Task: estimate the r2SCAN result for BaCu2Si3 (Cmcm).
Answer: wavelength at the reflectance minimum 440 nm and reflectance at the dip 46 %

Task: estimate the r2SCAN result for CaZnAs2 (P4/nmm).
Answer: wavelength at the reflectance minimum 580 nm and reflectance at the dip 20 %

Q: What does r2SCAN+U give for monoclinic Sr3CuNb2O9 (#12)?
A: The average volume per atom is 12.9 Å3/atom.

Q: What does r2SCAN+rVV10 give for trigonal RbAg2SbS4 (#154)?
A: The pressure derivative of the band gap is 14.9 meV/GPa, the calculated band-gap deformation potential dE_g/d ln V is -0.56 eV, the calculated dE_g^dir/d ln V is -1.16 eV and the bulk modulus B is 37.4 GPa.